Simulation summary

Calculations on the gas-phase dissociative electron attachment e⁻ + CrCp(OH) → CrCp + OH⁻ with r2SCAN-D4//ωB97X-D3(BJ) (remark: not checked against measurements) yield a thermochemical threshold energy at 0 K of 2.88 eV.
Calculations on the gas-phase dissociative ionization e⁻ + NbCl5(NCMe) → NbCl5 + MeCN⁺ + 2 e⁻ (NCMe: acetonitrile) with r2SCAN-D4//ωB97X-D3(BJ) (remark: not checked against measurements) yield a thermochemical threshold energy at 0 K of 12.41 eV.
Calculations on Cl atom elimination from HfCl₃(NCO) upon gas-phase electron capture to leave the HfCl₂(NCO)⁻ anion with CCSD(T)//ωB97X-D3(BJ) (remark: not checked against measurements) yield a thermochemical threshold energy at 0 K of 3.75 eV.
Calculations on the gas-phase dissociative electron attachment e⁻ + P(OH)(OiPr)2 → P(OH)(OiPr) + OiPr⁻ with B2GP-PLYP-D3(BJ)//ωB97X-D3(BJ) (remark: not checked against measurements) yield a thermochemical threshold energy at 0 K of 2.26 eV.